DFT results

DFT (PBEsol) gives ScInN$_2$ (space group #156) (+2% equibiaxial strain in (0001)) a lattice strain Δd/d$_0$ of the (0001) planes of -3.170 %. DFT (r2SCAN) predicts that PbCd4Se5 (space group C2/m) has an average distance from the Se site to its 6 nearest neighbors of 2.892 angstrom. DFT (r2SCAN) predicts that a sheet of CdBr2 has a m$_e$* of 0.48 m_0. DFT (r2SCAN) gives Nb$_3$TaAs$_2$P$_2$ (space group #8) (+2% equibiaxial strain in (001)) an a of 12.34 angstrom, a lattice parameter b of 3.444 angstrom, a unit-cell parameter c of 6.714 angstrom, a density of 8.155 g cm⁻³, an average nearest-neighbor distance ⟨d$_{NN}$⟩ of 2.579 angstrom and a min. Ta–1NN distance of 2.557 angstrom.